Simulation summary

- H_O in an amorphous HfO2/amorphous SiO2 stack between TiN(001) electrodes with 1.7 excess O per nm², 10.9 Å from the electrode's outer plane at interface 1 (with the amorphous HfO2) and 1.3 Å from the boundary between the oxides, in the amorphous HfO2, at a site bonded to 3 Hf, 8.6×10¹³ per cm²: HSE (remark: one site in one model; unstable Bader basins) number of Bader electrons that the electrode gains from the defect -0.42, Bader charge of the H atom -0.55 e